According to LDA on r2SCAN+rVV10 geometries, a free-standing (210) film of 4 cation layers cut from brookite (Pbca) TiO2 (indexed on a 9.2 × 5.4 × 5.1 Å cell, with 4 HF taken up on each face per 73 Å² cell) (remark: not checked against measurements; these methods wrongly put other TiO2 phases below rutile) has an energy relative to the bulk rutile (P42/mnm) phase and free HF at 0 K of -181.5 meV per cation and an energy of the crystal that it was cut from relative to the bulk rutile (P42/mnm) phase of -31.7 meV per cation.